Calculated properties

We ran one-shot HSE06 on r2SCAN+rVV10 orbitals and geometries on a free-standing HfO$_{2}$ slab (parent phase: polar orthorhombic Pca21, orientation: (110), cation layers: 8) (polar axis c, with 1 × (O added as a peroxide) on each face per 36 Å² cell) (remark: not checked against measurements; the k-mesh can miss a band edge) and found that its ionisation energy I measured to the upper of the slab's two vacuum levels is 7.74 eV, its ionization potential (IP) at the face with the lower vacuum level is 5.91 eV, its higher-vacuum-level-side electron affinity is 3.53 eV, its electron affinity χ at the face with the lower vacuum level is 1.70 eV and its computed E$_{g}$ (counting any surface states) is 4.21 eV.
We ran r2SCAN+rVV10 on a free-standing (100) film of 2 cation layers cut from polar orthorhombic (Pca21) ZrO2 (polar axis c, with 2 × (O replaced by 2 F) on each face per 26 Å² cell) (remark: not checked against measurements; the k-mesh can miss a band edge) and found that its mean ionization potential (IP) of the top and bottom surfaces is 9.70 eV, its mean of the top- and bottom-surface EAs is 4.75 eV and its computed E$_{g}$ (counting any surface states) is 4.95 eV.